{"formula": "polar orthorhombic hafnium dioxide", "sg": "Pca21", "case": "complex formed by the O self-interstitial and the O self-interstitial, charge -1, spin 1/2, about C1 symmetry, nucleus: O with 3 Hf at 2.04 to 2.17 Å, 2.51 Å from the atom with the most spin", "xc": "PBEsol on HSE06 geometries", "remark": "this charge is never the stable one; the electron may be partly the host's own", "isotropic hyperfine parameter a for ¹⁷O [MHz]": -5.37, "axial component of the ¹⁷O hyperfine tensor, (A∥ − A_iso)/2 [MHz]": -7.52, "¹⁷O CQ [MHz]": 1.41, "Voronoi spin population of the atom [electrons]": 0.046}